Simulation summary

According to r2SCAN meta-GGA, Ba2Cd (No. 139) has a heat of formation of -0.26 eV atom⁻¹. At the r2SCAN+rVV10 level, Ba2SrBN3 (No. 99) shows a heat of formation of -1.06 eV atom⁻¹. At the r2SCAN+rVV10 level, LaI2Br (P-1) shows a heat of formation of -1.92 eV atom⁻¹. According to r2SCAN meta-GGA, Li4SnS4 (lithium orthothiostannate) (No. 141) has a heat of formation of -1.13 eV atom⁻¹.